Simulation summary

Task: estimate the DD-RSH-CAM result for LiCaP in P6_3/mmc.
Answer: computed excess of the least direct gap over the band gap by DD-RSH-CAM 0.49 eV